Computed values

* HfCoNiSi2 (I-4m2): RPBE density of electronic states g(E) within roughly 0.2 eV on either side of the Fermi level 0.564 states/eV per atom, near-E_F spin polarization 2.66 %, max. atomic spin moment m_s 0.550 μ_B
* VAuZn2 (110) (P4/mmm, #123), slab thickness = 7.7 Å: GGA-PBE density of electronic states g(E) within roughly 0.2 eV on either side of the Fermi level 0.536 states/eV per atom
* Pd2GeSi (100) (P21, #4), slab thickness = 14.8 Å: PW91 density of electronic states g(E) within roughly 0.2 eV on either side of the Fermi level 0.345 states/eV per atom
* Ir2P, (111) film, about 10 Å thick, with Ru for the outermost Ir: PW91 density of electronic states g(E) within roughly 0.2 eV on either side of the Fermi level 0.797 states/eV per atom
* WSi2, slab cut parallel to the (110) plane, ≈11 Å thick, W → Ta substitution at the outermost W sites: GGA-PBEsol density of electronic states g(E) within roughly 0.2 eV on either side of the Fermi level 0.526 states/eV per atom
* δ′-Ti2N (110), slab thickness = 5.9 Å: GGA-PBE density of electronic states g(E) within roughly 0.2 eV on either side of the Fermi level 1.033 states/eV per atom
* hcp Ag: SCC-DFTB (tight binding) density of electronic states g(E) within roughly 0.2 eV on either side of the Fermi level 0.351 states/eV per atom, mean Fermi speed 11.25 10⁵ m/s
* NiHgAl4 (11-20) (R-3m, #166), slab thickness = 6.2 Å: LDA density of electronic states g(E) within roughly 0.2 eV on either side of the Fermi level 0.459 states/eV per atom